## hydroxylated α-cristobalite SiO2(101) (single silanols, 4.9 OH/nm²), band of the torsion of OH bonded to Si (the lower in wavenumber of 2 such; one mode per cell) at the reacting site after the step O-H* + SiMe3(NEt2) → O-SiMe2(NEt2)* + CH4, 1.6 nm² per periodic cell
r²SCAN+rVV10 results
remark: the product may have lower forms; less sure, as it couples to atoms that were held
relative weight of the specified vibration in the band: 80 %

## aminated monoclinic HfO2(001) with 3.8 bridging NH2 and 3.8 bridging OH per nm², band of the bend of OH bonded to two Hf and Mo (the lower in wavenumber of 2 such; 2 modes per cell) at the reacting site after the step N-H* + MoO2Cl2 → N-MoO2Cl* + HCl, 1.1 nm² per periodic cell
r²SCAN+rVV10 results
remark: the product may have lower forms; less sure, as it couples to atoms that were held
relative weight of the specified vibration in the band: 45 %